[transition-state theory on r²SCAN+rVV10] hydroxylated (0001) surface of wurtzite ZnO with 5.6 bridging OH groups per nm², reaction Hf(NMe2)4 → Hf(NMe2)3* + NMe2* (with further changes of bonds; Hf(NMe2)4 = tetrakis(dimethylamido)hafnium), surface cell area 1.08 nm², p = 10 Pa (remark: this method missed its lab check on sticking probabilities; crowded by its periodic images; other bonds change too; the polar slab has an unscreened field; the saddle may be that of another motion; with estimated vibrations): log10 of the back-reaction rate constant in s⁻¹ at 250 °C = 1.5
[rev-vdW-DF2] the reaction Ru(PhEt)(chd)* + O* → Ru(PhEt)* + cyclo[CH(O)CH2CH2CHCHCH]* on Ru(0001), PhEt: ethylbenzene, chd: 1,3-cyclohexadiene (remark: this method puts whole depositions too far uphill): reaction energy for separately adsorbed reactants and products = -1.38 eV
[r²SCAN+rVV10] freestanding (011)-oriented monoclinic HfO₂ (P21/c) thin film with a thickness of 8 cation layers, +1.5% equibiaxial strain, adsorbate-free (remark: not checked against measurements; the k-mesh can miss a band edge): bulk-referenced electron affinity (average of the two surfaces) = 1.75 eV
[RPBE//r²SCAN+rVV10] AlN(0001), with NH2 on three in four of the top Al atoms and NH3 on the rest, after adsorbing 8.0 HF per nm², removal of one surface atom as NH3(g), 1.00 nm² cell (remark: not checked against measurements; an upper bound; the polar slab has an unscreened field): ΔE_removal at the most favorable site found, with any ligands drawn from the surface = 0.17 eV
[RPBE-D3//r²SCAN+rVV10] O₂/GaN(101̄0) adsorption system with a bare substrate, coverage 1.01 × 10¹⁴ cm⁻², molecular state (remark: not checked against measurements): binding energy to the surface (negative if bound) = -0.44 eV
[DFT-r2SCAN] amorphous phase of In-Ga-Zn-O with 4:1:1 cation stoichiometry, O atom (bonded to 3 In and 1 Zn; 3.00 Å from the defect) at interstitial H (charge -1; as a hydroxyl; nearest metals Ga at 2.3 Å, In at 2.4 Å, In at 2.6 Å, Zn at 2.7 Å and In at 2.7 Å) (remark: not checked against measurements; a learned potential made the glass; metals trap two of the electrons, and in HSE06 such forms are almost never as stable as charge +1; without the cell's charged background, about 0.2 eV higher per unit of positive charge; with the core hole its sign may differ): initial-state chemical shift of the O 1s binding energy from its mean in the defect-free film = 0.03 eV, initial-state O 1s core-level binding energy shift relative to the same atom in the defect-free structure = 0.08 eV
[ωB97M-V//r²SCAN+rVV10] H2O adsorbed on hydroxylated monoclinic ZrO2(001), with 7.5 bridging OH per nm², coverage 0.93 per nm², intact (remark: not checked against measurements): binding energy to the surface (negative if bound) = -0.91 eV
[DFT-PBEsol] 2×1-reconstructed (100) face of germanium with one hydrogen atom chemisorbed on every dimer atom, band of the Ge-H stretch of GeH bonded to three Ge (2 modes per cell) at the reacting site after the step Ge-H* + MoO2Cl2 → Ge-MoO2Cl* + HCl, computational cell 1.3 nm² in area (remark: the product may have lower forms): intensity-weighted band center in the harmonic approximation = 2014 cm⁻¹